Compound & Space group & Case & Method & Remark & Average DOS within approximately ±0.4 eV of the Fermi level [states/eV per atom] \\
\hline
tetragonal Mg$_{2}$Si & P4/nmm & neutral Si monovacancy (VSi), 24 atoms per supercell & r²SCAN & doubtful & 0.238 \\
hexagonal SrCo$_{2}$Al$_{9}$ & P6/mmm & Au-for-Co substitution (AuCo), substituted fraction x = 1/4 & PBEsol & - & 0.278 \\
tetragonal YBiSe & P4/nmm & S-for-Se substitution (SSe), S doping level: 25% & sX-LDA & doubtful: the k-mesh, or the interpolation on it, may be too coarse & 0.088 \\
VMnGa & I4mm & neutral V vacancy, 27-atom cell & HSE06 & - & 0.429 \\